{"formula": "Al(111) (clean surface)", "case": "N atom (bonded to 2 C and Si) of intact adsorbed SiMe2(NMe2)2, θ = 0.91 nm⁻²", "xc": "r2SCAN+rVV10", "r(N-C) [Å]": 1.45, "r(N-Si) [Å]": 1.72, "height above the topmost non-hydrogen atom of the adsorbate-free surface [Å]": 5.6}
{"formula": "OH-terminated α-cristobalite SiO2(101) bearing 4.9 single Si–OH groups per square nanometer", "case": "N atom (in C6H20N4Ta; bonded to 2 C and Ta; accepting an H bond from O) of the adsorbed product of the step O-Ta(NMe2)4* + NH3 → O-Ta(NH2)(NMe2)3* + HNMe2 (earlier: Ta(NMe2)5 binds at O-H and loses NMe2 as HNMe2), θ = 0.61 nm⁻²", "xc": "r2SCAN+rVV10", "remark": "the product may have lower forms", "r(N-C) [Å]": 1.46, "r(N-Ta) [Å]": 1.99, "H···A contact length of the accepted hydrogen bond (D = O) [Å]": 1.97, "height above the topmost non-hydrogen atom of the adsorbate-free surface [Å]": 1.9}
{"formula": "fluorinated monoclinic HfO2(-111), with 18.3 F per nm²", "case": "N atom (bonded to 2 C and Zr; one of 2 alike) of intact adsorbed ZrCp(NMe2)3, coverage 0.76 per nm²", "xc": "r2SCAN+rVV10", "remark": "the surface is metastable, as it has a lower form; partly dissociated, with a bond stretched by over 18%; a bond of the surface opens", "r(N-C) [Å]": 1.45, "r(N-Zr) [Å]": 2.07, "height above the topmost non-hydrogen atom of the adsorbate-free surface [Å]": 4.3}